cubic Lu3SnC (#221) by r2SCAN meta-GGA => mean atomic volume 21 Å3/atom
NbW2S3Te3 (Cm) by rVV10 => mean atomic volume 24 Å3/atom